DFT (PBE) run on As1 Li1 Na2 (Cmcm) finished: crystal density = 2.30 g/cm³, energy relative to the most stable decomposition products = 53 meV/atom, atomization energy per atom = 2.16 eV atom⁻¹
r²SCAN+rVV10 run on Cl4 Re1 (P2_12_12) finished: crystal density = 4.79 g/cm³, energy relative to the most stable decomposition products = 62 meV/atom, atomization energy per atom = 3.48 eV atom⁻¹